Computed values

At the r2SCAN meta-GGA level, tetragonal Ir₂ZnB₂ (103) (No. 139) (outermost layer B, subsurface Ir) shows a work function of 4.44 eV. According to r2SCAN meta-GGA, a random alloy of TaIr2.25Co0.75 (Pm-3m) has an enthalpy of formation of -0.57 eV atom⁻¹. At the r2SCAN meta-GGA level, the (110) surface of quaternary Heusler CrFeCoGa (F-43m) (ending in CrFeCoGa over CrFeCoGa) shows an on-site magnetic moment μ of the outermost Cr atoms of 2.93 μB, an on-site magnetic moment μ of the outermost Fe atoms of 2.82 μB and an on-site magnetic moment μ of the outermost Co atoms of 1.56 μB. At the r2SCAN meta-GGA level, NaGdS2 (R-3m) shows an E_above_hull of 0.0 meV/atom, an atomisation energy per atom of 4.85 eV atom⁻¹ and a D<sub>calc</sub> of 4.38 g/cm³. At the r2SCAN with HSE06 band edges level, a fluorine-on-sulfur antisite in BaAuSF (Cmme, No. 67) shows a zero-phonon line (ZPL) for hole capture at q = -3 of 1.79 eV, a reorganization energy for hole capture by the q = -3 defect of 0.79 eV, an emission peak energy for radiative hole capture in charge state -3 of 1.00 eV and an emission FWHM at 300 K for hole capture in charge state -3 of 0.48 eV. According to DD-RSH-CAM, an indium self-interstitial in WZ indium monophosphide has a (3+/2+) charge transition level above the VBM of 0.03 eV, a (3+/2+) charge transition level below the CBM of 1.51 eV, a (2+/+) charge transition level above the VBM of 0.39 eV, a (2+/+) charge transition level below the CBM of 1.15 eV, a (+/0) charge transition level above the VBM of 1.54 eV and a (+/0) charge transition level below the CBM of 0.00 eV. At the r2SCAN+U level, La4V5Si4O22 (P-1) shows an atomic volume of 11.9 Å³ per atom. According to r2SCAN meta-GGA, the (110) surface plane of monoclinic hafnium molybdate (C2/c, No. 15) (O-terminated, with a half layer of Mo, O, O, 2 O and MoO beneath, from the bulk band edges) has an electron affinity (EA) of 6.59 eV. According to r2SCAN with HSE06 band edges, a sulfur-on-mercury antisite in Mg<sub>2</sub>HgS<sub>3</sub> (Fdd2, No. 43) (remark: further charges may be stable) has a zero-phonon line energy E<sub>ZPL</sub> for capture of an electron by the defect with charge +1 of 1.72 eV, a d<sub>FC</sub> (electron capture, initial charge state +1) of 0.62 eV, a mean phonon energy ħω for electron capture at q = +1 of 27 meV, a lower bound on the HR factor for electron capture at charge +1 of 22.9, a classical barrier height E<sub>b</sub> for radiationless electron capture at defect charge +1 of 0.48 eV and a luminescence band maximum for radiative capture of an electron by the defect with charge +1 of 1.09 eV. According to r2SCAN+rVV10, MgIn<sub>2</sub>SnAs<sub>4</sub> (I-42m, No. 121) has an atomic volume of 27.7 Å³ per atom. According to r2SCAN meta-GGA, Zr9Mo4Ni (P63/mmc) has a NN Zr–Ni separation of 2.61 Å, a NN Mo–Mo separation of 2.69 Å and a NN Zr–Mo separation of 2.93 Å. At the HSE06 hybrid DFT level, the (10-3) surface plane of Ca<sub>4</sub>Ta<sub>2</sub>O<sub>9</sub> (P2<sub>1</sub>/c, No. 14) (Ca<sub>2</sub>Ta<sub>2</sub>O<sub>5</sub>-terminated, with O beneath, from the bulk band edges) shows a VBM depth below vacuum of 7.24 eV. At the r2SCAN meta-GGA level, the (001) surface of MoSi2-type Ti2Pd (I4/mmm) (ending in half a plane of Pd over Ti) shows a scalar surface stress ½ Tr f (positive if tensile) of 2.4 N/m. At the HSE06 hybrid DFT level, RbH<sub>2</sub>SeI (Pmma, No. 51) shows a calculated electronic band gap of a single layer of 4.49 eV. According to HSE06 hybrid DFT, the (010) surface plane of Ba<sub>2</sub>ErCl<sub>7</sub> (P2<sub>1</sub>/c, No. 14) (Cl-terminated, with Ba beneath, from the bulk band edges) (remark: 4f levels left out) has a VBM depth below vacuum of 7.79 eV. According to r2SCAN+rVV10, the (001) surface plane of EuGeS<sub>3</sub> (P-1, No. 2) (terminated by 3 S, with Eu beneath, from the bulk band edges) has an electron affinity (EA) of 3.53 eV.